Calculated properties

| Formula | Space group | Case | experiment | Method | Remark | ΔE$_{f}$ [eV atom⁻¹] |
|---|---|---|---|---|---|---|
| GaInAsSb | P222$_{1}$ | - | - | PBEsol+D3 | doubtful: it includes the strain energy of another functional's geometry | -0.14 |
| Sc2Zr3Ti3P4 | Pmm2 | 1 + 1 superlattice | - | GGA-PBEsol | - | -1.13 |
| Ga2AlBP3Sb | P3m1 | 1 + 1 superlattice | - | MACE-MPA-0 (machine-learned potential) | - | -0.09 |
| Pb3SnSeSTe2 | Cm | superlattice with 1/1 periodicity | - | DFT-LDA | doubtful: it includes the strain energy of another functional's geometry | -0.44 |
| IrFe$_{3}$Ti$_{2}$Hf$_{2}$ | P4mm | superlattice with a 2 + 2 repeat | - | BEEF-vdW | doubtful: it includes the strain energy of another functional's geometry | -0.45 |
| AuCsSeS | P2/m | superlattice with a 4 + 4 repeat | - | MACE-MPA-0 (machine-learned potential) | - | -0.61 |
| Ni3Sb | P63/mmc | - | Ni3Sb (δ, Pmmn): formation enthalpy = -75.3 kJ/mol | r2SCAN-L | doubtful: it includes the strain energy of another functional's geometry | -0.08 |
| Cu$_{3}$Co$_{3}$Pt$_{2}$ | R$\bar{3}$m | superlattice with a 1 + 1 repeat | - | r2SCAN-L | doubtful: it includes the strain energy of another functional's geometry | 0.01 |
| V4Mo2MnFe | Pmm2 | - | - | r²SCAN | doubtful: the cells may be in different spin or electronic states, so their differences needn't come from the stated change | -0.06 |
| HfTi$_{2}$CrC$_{4}$ | Cm | - | - | MACE-MPA-0 (machine-learned potential) | - | -0.64 |
| TaCu2Pd | Pmmn | - | - | r²SCAN | - | -0.09 |
| BiU$_{2}$SbTe$_{2}$ | P$\bar{4}$m2 | superlattice with a 1 + 1 repeat | - | HSE | doubtful: it includes the strain energy of another functional's geometry | -1.06 |